First-principles data

compound, symmetry, method, alloy formation enthalpy from the Pm parent compounds Sn₄AsS₂Cl and Ge₄AsS₂Cl [meV/atom]
monoclinic Sn₂Ge₂AsS₂Cl, No. 6, DFT (LDA), 4.143